DFT results

atomic C adlayer on Si-terminated tetragonal WSi<sub>2</sub>(112), supercell area of 1.24 nm² by rev-vdW-DF2 (remark: the surface itself rearranges; lies above a mixture of thinner and denser layers in rev-vdW-DF2) -> Φ(θ = 4.8 nm⁻²) 4.84 eV, Δq<sub>Bader</sub> per adsorbate (mean, negative for electron gain) at 4.8 nm⁻² -2.12 e, Φ(θ = 7.2 nm⁻²) 5.12 eV, Δq<sub>Bader</sub> per adsorbate (mean, negative for electron gain) at 7.2 nm⁻² -2.13 e
tetragonal Ta<sub>4</sub>N<sub>5</sub> [I4/m], Cu impurity, rich limits from the elemental reference phases or the onset of spontaneous vacancy formation, neglecting secondary compound phases by optB86b-vdW on r2SCAN geometries (remark: not checked against measurements; this route is in doubt) -> activation energy for interstitial diffusion at equilibrium under Ta-rich conditions, referenced to the most stable site 5.36 eV, activation energy for interstitial diffusion at equilibrium under N-rich conditions, referenced to the most stable site 5.71 eV